First-principles data

[HSE06+D3(BJ)] V2Sn3S10 (C2/m), sheet, 2 layers (remark: doubtful: the cells may be in different spin or electronic states, so their differences needn't come from the stated change): conduction band minimum below the vacuum level = 6.22 eV
[GGA-PBEsol] tetragonal Ba₄GeP (P4/mmm, tetragonal) (remark: doubtful: the average over energy may be far from the value at the Fermi level itself, and can even change the other way): DOS within ~0.4 eV of E_F = 0.641 states/eV per atom